Simulation summary

At the PBEsol ΔSCF on r2SCAN+rVV10 geometries level, a surface Hf atom (bonded to 5 O and N, and to O of the adsorbate; 1.2 Å below the adsorbate-free surface's top heavy atom) beside intact adsorbed CO2 on aminated m-HfO2(001) (3.8 μ-NH2 nm⁻², 3.8 μ-OH nm⁻²) (adsorption density 0.95 nm⁻²) (remark: its lab check passed, but had no case like this; the surface is metastable, as it has a lower form; its calibration, in a metal, may not carry over; at best metastable, as a reacted form is lower; less sure for a transition metal in a compound) shows a Hf 4f7/2 core-level binding energy (CLBE, from the surface's pre-adsorption vacuum level, aligned to one measured peak) of 20.46 eV.